With HSE06 hybrid DFT, we obtain for the (010) surface plane of Rb<sub>2</sub>H<sub>2</sub>Te [No. 15] (film thickness 11.8 Å) a calculated lowest direct bandgap of 2.904 eV.
With HSEsol, we obtain for neutral antisite I on the Br sublattice in a sheet of Bi<sub>2</sub>O<sub>2</sub>BrI (simulation box of 24 atoms) a calculated largest energy gap near the Fermi level of 2.211 eV and a calculated gap between the highest occupied and lowest unoccupied levels of 2.211 eV.
With DFT (PBEsol), we obtain for Ru5Rh3Co4 [P3m1] a bulk elastic modulus of 287 GPa.
Calculations on WPd<sub>2</sub> [No. 139] with EAM (force field) yield a bulk elastic modulus of 148 GPa.
Calculations on the (001) surface of Y2PbTe4 [C2/m] (20.4 Å film) with HSE06 hybrid DFT yield an electron affinity (EA) of 4.84 eV.
With HSE06 hybrid DFT, we obtain for MgZr3Sc3Sn [Pm] a mean atomic volume of 22.9 A^3/atom.
With r2SCAN meta-GGA, we obtain for AgInSeTe [R3m] a unit cell dimension a of 4.483 Å, a lattice parameter c of 21.60 Å, a density ρ of 5.688 g/cm^3, an average distance from each atom to its closest neighbor of 2.717 Å and a shortest nearest-neighbor distance of 2.694 Å.
With DFT (PBEsol), we obtain for the (10-11) surface plane of Fe<sub>3</sub>SnGe [No. 166] (film thickness 4.2 Å) an electronic DOS in a window of about ±0.2 eV centered on the Fermi energy of 1.046 states/eV per atom, a degree of spin polarisation around E<sub>F</sub> of -22.84 % and a maximum local spin moment of 2.367 Bohr magnetons.
With r2SCAN+rVV10, we obtain for In2AlP3 [Cmc21] a mean atomic volume of 23.7 A^3/atom.
With DFT (PBEsol), we obtain for AgZn2AlS4 [I-42m] an electron band mass of 0.19 m_0.
Calculations on neutral antisite Pb on the Th sublattice in Rb<sub>2</sub>ThPbS<sub>4</sub> [No. 10] (pure-element reservoirs, 32-atom supercell) with DFT-LDA (remark: doubtful: it includes the strain energy of another functional's geometry) yield a formation enthalpy of 6.38 eV.
Calculations on Sc<sub>3</sub>Hf<sub>2</sub>ZrN<sub>6</sub> [No. 12] with r2SCAN meta-GGA yield a unit cell dimension a of 5.537 Å, a length of lattice vector b of 9.589 Å and a lattice parameter c of 5.538 Å.
With r2SCAN meta-GGA, we obtain for neutral antisite Ru on the Y sublattice (next to 6 Rh and 2 Ru) in Y<sub>6</sub>RuRh<sub>5</sub> [No. 65] (simulation box of 36 atoms) a mean outward NN displacement Δr around the defect of -0.066 Å and a largest displacement of a host atom of 0.209 Å.
Calculations on a neutral Cd vacancy (site 5 of 6) in Cd<sub>6</sub>ZnS<sub>2</sub>Se<sub>5</sub> [No. 160] (simulation box of 42 atoms) with r2SCAN meta-GGA yield a mean outward NN displacement Δr around the defect of -0.086 Å and a largest displacement of a host atom of 0.258 Å.
Calculations on a neutral Ti interstitial in Ti<sub>4</sub>ZnInN<sub>2</sub> [No. 187] (simulation box of 32 atoms) with HSE06 hybrid DFT yield an electronic DOS in a window of about ±0.4 eV centered on the Fermi energy of 0.367 states/eV per atom.
With r2SCAN meta-GGA, we obtain for Pb substituting for In in K2NaInSb2 [Cmce] (1 in 4) (remark: doubtful: the moment doesn't fit the electron count, so bands are partly filled on this k-mesh) a calculated largest energy gap near the Fermi level of 0.282 eV and a calculated gap between the highest occupied and lowest unoccupied levels of 0.000 eV.
Calculations on Nb-site W in ZrNbMn<sub>2</sub> [No. 225] (on 1 of 8 sublattice sites) with r2SCAN meta-GGA yield an electronic DOS in a window of about ±0.4 eV centered on the Fermi energy of 0.688 states/eV per atom, a degree of spin polarisation around E<sub>F</sub> of -44.70 % and a maximum local spin moment of 0.532 Bohr magnetons.
Calculations on the (10-10) surface plane of Sc<sub>4</sub>PdCu<sub>2</sub>Ga [No. 166] (film thickness 4.0 Å) with HISS yield a calculated bandgap of 0.00 eV.
With r2SCAN meta-GGA, we obtain for Cu<sub>3</sub>AgAl<sub>3</sub> [No. 1] a mean atomic volume of 13.7 A^3/atom.
Calculations on In substituting for Sc (site 1 of 3) in Y3Sc5S8 [R-3m] (1 in 10) with r2SCAN meta-GGA yield a unit cell dimension a of 7.642 Å, a lattice parameter c of 18.55 Å, an average distance from the impurity site to the 6 nearest atoms of 2.892 Å and a change in average atomic volume of 2.742 %.
With HSE06 hybrid DFT, we obtain for a (10-10)-oriented film of CoAuSn<sub>4</sub> (approx. thickness: 8 Å, orientation: {211} (parent cubic basis)) an electronic DOS in a window of about ±0.2 eV centered on the Fermi energy of 0.452 states/eV per atom.
Calculations on the (001) surface of Ba4PbAt4 [C2/m] (10.6 Å film) with r2SCAN meta-GGA yield a specific surface energy of 0.10 J/m2.
Calculations on TaAg<sub>3</sub> [No. 123] with r2SCAN meta-GGA yield a calculated bandgap of 0.00 eV.
Calculations on a neutral Zn interstitial in YRu<sub>2</sub>Zn<sub>2</sub>C [No. 123] (pure-element reservoirs, 24-atom supercell) with optB88-vdW (remark: doubtful: it includes the strain energy of another functional's geometry) yield a formation enthalpy of 2.51 eV.